First-principles data

Formula  Space group  System  Theory  Remark  Substitutional energy [eV]
In2GaSb3  Cm  Ge substituting for Ga, 1 in 5  PBEsol  doubtful  0.69
KY2CuS4  Cmcm, orthorhombic  palladium incorporated on the copper sublattice (Pd_Cu), substitution level 1/4  MACE-MPA-0 (machine-learned potential)  -  0.42
ordered Hf0.5Zr0.5C  R-3m, rhombohedral  boron incorporated on the carbon sublattice (B_C), substitution level 1/32  PBEsol  doubtful  1.19
Pb2SnS2Te  P3m1  Bi substituting for S (next to 6 Pb), 1 in 8  PET-MAD-S 1.6 (machine-learned potential)  -  2.06